Calculations on a neutral titanium vacancy in FeMnTi2 (No. 225) (32-atom supercell) with PBEsol yield a density of states within about 0.4 eV of the Fermi energy of 0.943 states/eV per atom, a degree of spin polarisation around EF of -36.19 %, a total magnetization of the cell of 7.063 μ_B and a largest local spin magnetic moment μ_spin of 1.131 μ_B.

With HSE06, we obtain for a (100)-oriented TaLa2N3O surface (No. 71) (7.9-Å-thick slab) a calculated min. direct gap of 1.949 eV.

Calculations on LiTiSi2O6 (C2/c) with r2SCAN+D3(BJ) yield a volume per atom of 10 Å3/atom.

With PBEsol, we obtain for the (110) face of ruthenium(IV) oxide (RuO2) (No. 12) (9.0-Å-thick slab) a work function Φ of 4.6 eV. Experiment gives RuO2 (P42/mnm) a work function of 4.95 eV (uniformly oxidised above 600 C).

With MS0, we obtain for a bismuth substitutional on mercury in zincblende mercury selenide (substituted fraction x = 1/16) (remark: doubtful: it includes the strain energy of another functional's geometry) a substitution energy of 0.8 eV.

With optB86b-vdW, we obtain for a manganese substitutional on copper in Cu2MgBa (No. 194) (substituted fraction x = 1/16) (remark: doubtful) a total magnetization of the cell of 3.816 μ_B.

Calculations on Cd3S2Te (No. 156) with mBEEF yield a calculated max. energy gap near EF of 0.507 eV and a calculated gap between the highest occupied and lowest unoccupied levels of 0.507 eV.

Calculations on Cu4Sr4SOSe2F4 (No. 107) with r2SCAN+D4 (remark: doubtful: it includes the strain energy of another functional's geometry) yield an E_mix (ref. Sr2Cu2SSeF2 and Sr2Cu2OSeF2, both P4mm) of 3.126 meV per atom.